First-principles data

NaBiPb$_{2}$O$_{6}$ in C2/m, no. 12 / MACE-MPA-0 (machine-learned potential) / lowest Γ-point phonon frequency excluding acoustic modes (imaginary reported as negative) -57.93 1/cm
ordered Hg$_{0.5}$Cd$_{0.5}$Se$_{0.5}$Te$_{0.5}$ in Pmn2$_{1}$, no. 31 / SevenNet-l3i5 (machine-learned potential) / lowest Γ-point phonon frequency excluding acoustic modes (imaginary reported as negative) 19.73 1/cm
LuWN$_{3}$ in C2/m, no. 12 / MACE-MPA-0 (machine-learned potential) (remark: doubtful: it relaxed to a cell whose proportions differ from the given one's by over 8%) / lowest Γ-point phonon frequency excluding acoustic modes (imaginary reported as negative) 55.90 1/cm
AgCu$_{3}$In in P$\bar{1}$, no. 2 / PET-OMat-S (machine-learned potential) / lowest Γ-point phonon frequency excluding acoustic modes (imaginary reported as negative) 55.99 1/cm
Ag$_{7}$In in Fm$\bar{3}$m, no. 225 / SevenNet-0 (machine-learned potential) / lowest Γ-point phonon frequency excluding acoustic modes (imaginary reported as negative) 56.93 1/cm
Ni$_{5}$CdP in P4/mmm, no. 123 / GGA-PBEsol / lowest Γ-point phonon frequency excluding acoustic modes (imaginary reported as negative) 118.6 1/cm
Sc$_{2}$HfPd in P4/mmm, no. 123 / GGA-PBEsol / lowest Γ-point phonon frequency excluding acoustic modes (imaginary reported as negative) 103.5 1/cm
LiIn$_{3}$P$_{2}$Te$_{2}$ in P$\bar{4}$m2, no. 115 / DFT-LDA / lowest Γ-point phonon frequency excluding acoustic modes (imaginary reported as negative) 31.10 1/cm
MgNiC$_{2}$ in P4/nmm, no. 129 / GGA-PBEsol / lowest Γ-point phonon frequency excluding acoustic modes (imaginary reported as negative) 97.68 1/cm
Fe2CoNi8 in C2/m / EAM (force field) / lowest Γ-point phonon frequency excluding acoustic modes (imaginary reported as negative) 128.0 1/cm
V10Os in C2/m / GGA-PBEsol / lowest Γ-point phonon frequency excluding acoustic modes (imaginary reported as negative) 154.7 1/cm
Hf$_{4}$C$_{3}$Se in Cmmm, no. 65 / MACE-MPA-0 (machine-learned potential) / lowest Γ-point phonon frequency excluding acoustic modes (imaginary reported as negative) 62.63 1/cm